Calculated properties

We ran PBE0-D3(BJ)/SMD//B3LYP-D4 on the scission by aqueous HF2⁻ of the Nb–N bond in a NbO(OH)2-NHNbO(OH)2 cluster modeling the oxidized surface of niobium nitride (3 additional explicit H₂O, etchant at 1 mol L⁻¹, path starting with binding of the new group at the metal center) (remark: this method missed its lab check; includes the metal's uptake of water; the metal may hold too few waters; forms with a further bridge, which can be much lower, were left out) and found that its G_rel of the reactant complex (RC) at 25 °C, with the infinitely separated reactants set to zero is -34.8 kJ/mol, its free energy of the Nb–F bond-forming transition state TS1 relative to the isolated reactants at 25 °C is -12.7 kJ/mol, its ΔG(INT1) at 25 °C relative to separated reactants (scissile bond intact, incoming non-water ligand coordinated to the metal) is -80.3 kJ/mol, its ΔG‡(TS2) with respect to the separated reactants for Nb–F bond formation at 25 °C is -63.5 kJ/mol, its G_rel of intermediate 2 after coordination of a new non-water ligand to the metal and before bond cleavage (25 °C, reference: separated reactants) is -89.9 kJ/mol and its G_rel of the product complex (25 °C, reference: infinitely separated reactants) is -125.8 kJ/mol.

We ran ωB97M-V//r2SCAN+rVV10 on methoxo(methyl)bis(methylcyclopentadienyl)hafnium adsorbed on a full inhibitor layer of butylphosphonic acid (bound by BuPO3H2 + OH* → PC4H10O3* + H2O; 3.4 per nm²), less one molecule per cell, on amorphous SiO2 with 4.1 OH per 100 Å² of surface (A = 1.45 nm² per cell) (remark: not checked against measurements; a better pose may have been missed; one patch of a glass that a learned potential made; the slab has a lower form) and found that its adsorption energy for molecular (undissociated) adsorption, negative if favorable is -1.00 eV.

We ran HSE06 on C interstitial impurity inside a free-standing trigonal-prismatic (2H) MoS2 monolayer (remark: the same atoms are lower as another defect; such values missed their lab check) and found that its transition level ε(0/-) measured from the VBM is 2.22 eV, its transition level ε(0/-) measured down from the CBM is 0.00 eV and its position of the 0/-1 defect transition level relative to E_vac is -4.15 eV.

When gaseous InMe(O2CH) (name: (formato)(methyl)indium) is calculated with ωB97M-V//ωB97X-D3(BJ) (remark: not checked against measurements), the vertical IE is 7.82 eV, the adiabatic ionization energy (AIE) is 6.73 eV, the electron affinity at the fixed neutral geometry is 1.40 eV, the adiabatic electron affinity is 1.90 eV and the first VDE of the corresponding monoanion is 2.35 eV.

When the gas-phase reaction Al(N(CH3)2)2Br → AlH(N(CH3)2)Br + CH3NCH2 is calculated with PBE0-D3(BJ), the imaginary frequency of the transition state (magnitude) is 547 1/cm, the TS C···H distance (bond cleavage) is 1.811 angstrom, the TS Al···N distance (bond cleavage) is 1.95 angstrom and the forming Al-H bond distance at the TS is 1.693 angstrom.

When the band of the Ge-H stretch of GeH bonded to Ge and two Si (one mode per cell) at the reacting site after the step Si2H6(g) → Si2H5* + H* (at two bonded surface atoms (bare Ge and bare Ge)) on H/Si(110) (H-capped everywhere but the reacting site) (in-plane cell area of 1.3 nm²) is calculated with rev-vdW-DF2 (remark: the product may have lower forms), the harmonic normal-mode frequency is 1967 1/cm.

We ran HSE06 on r2SCAN+rVV10 geometries on planar layered-hexagonal GaN, constrained flat (film constrained in plane to the (0001) net of the wurtzite phase, equibiaxial strain -3%) (remark: not checked against measurements) and found that its top of the valence band relative to that in the wurtzite film after aligning at the anion sites is -0.28 eV and its conduction band offset (this phase's CBM minus the wurtzite film's, aligned on the anions) is -0.80 eV.

When the (100) face of TiSi2 in Fddd, no. 70 (C54 structure, b < a < c setting, 16.5 Å thick slab, relaxed (1×1) surface cell, cleaved at an interlayer spacing of 0.62 Å, both surfaces Si-terminated, Ti atom 0.62 Å below the topmost atom) is calculated with r2SCAN (remark: r2SCAN probably overstates the clean faces' magnetism), the z − z_bulk (z along the outward surface normal) is -0.06 angstrom, the lateral atomic relaxation from the bulk-truncated position is 0.10 angstrom, the QTAIM atomic charge is 1.24 e, the closest Ti-Si contact is 2.545 angstrom and the site-resolved magnetic moment is 0.28 μB.

When one H2O molecule in Si2N2O in non-crystalline form (at the bottleneck of one simulation cell, within a ring of 7 Si, 5 N and 2 O, centered 1.79 Å from the nearest atom of the unperturbed glass, shortest contact H···O 1.42 Å) is calculated with r2SCAN+rVV10 (remark: a learned potential made the glass; for the intact gas, which may also react with the glass), the hop length d over the migration barrier is 2.8 angstrom, the maximum net displacement of a glass atom in the jump over the barrier is 1.0 angstrom, the ΔE‡ for that one hop from the shallower to the deeper site (coarser settings) is 0.10 eV and the Em of that single hop from its lower-energy site (coarser settings) is 1.44 eV.

When the gas-phase reaction RhCp(CO)(OH2) → RhCp(OH2) + CO is calculated with PBE0-D3(BJ) (remark: not checked against measurements), the ΔH_diss(298 K) of the bond is 216.3 kJ/mol and the ΔS of reaction at T = 298 K and p = 1 bar is 177 J/(mol K).

We ran r2SCAN+rVV10 on an MFM capacitor at V = 0 (film: Pca21 Hf0.5Zr0.5O2 (111), both electrodes: Ru (0001)) (6 cation layers, ordered alloy, hcp Ru strained to match the film, abrupt interfaces, single domain, P referenced to cubic fluorite, 1/2 extra H per outermost cation at the top interface, P pointing away from that interface) (remark: the same calculation in HSE06 missed its lab check) and found that its electron barrier Φe at the interface with negative bound polarization charge is 1.89 eV, its electron barrier height for polarization directed toward the interface is 2.03 eV, its depth of the valence-band maximum below the electrode Fermi level (P away from the interface) is 2.68 eV and its hole Schottky barrier height with polarization pointing toward the interface is 2.55 eV.

We ran r2SCAN+rVV10 on initially clean RuAl(110) after adsorption of 8.0 Br atoms per nm² (surface area of 1.00 nm² per cell) (remark: r2SCAN+rVV10's magnetism here may be an artefact; this method missed its lab check on level shifts) and found that its work function Φ is 4.65 eV and its ΔWF vs. unmodified surface is -0.18 eV.

When the aqueous cleavage of the Si-O bond of Si(OSiH3)2F-OSiH3 (a cluster model of SiO2) by water (helped by NH4⁺) (with 3 extra explicit water molecules and 1 M etchant, via an associative route) is calculated with ωB97M-V/C-PCM//B3LYP-D4 (remark: this method missed its lab check; the change with temperature is unreliable), the log10 of the per-bond transition state theory rate in s⁻¹ at 80 °C in 1 M etchant is -1.1.

When the gas-phase dissociation NHiPr → (CH3)2CNH + H (parent molecule: isopropylaminyl radical) is calculated with ωB97M-V//ωB97X-D3(BJ) (remark: not checked against measurements), the bond cleavage energy at 0 K is 0.97 eV.

When adsorbed Mo(N(CH3)2) fragment on the Si-terminated (110) facet of Mo3Si is calculated with r2SCAN+rVV10//rev-vdW-DF2 (remark: the same calculation in rev-vdW-DF2 missed its lab check), the ΔE_form (ref. Mo(s), CH4(g), NH3(g), H2(g)) is 1.96 eV.

When an In atom (bonded to 5 O at 2.08 to 2.27 Å) in amorphous In-Ga-Zn oxide (In:Ga:Zn = 1:2:1) (defect-free, quenched sample 1) is calculated with r2SCAN with semicore states (remark: such values missed their lab check, which had only other elements; a learned potential made the glass), the ¹¹⁵In quadrupole coupling C_Q (eQV_zz/h) is -182 MHz.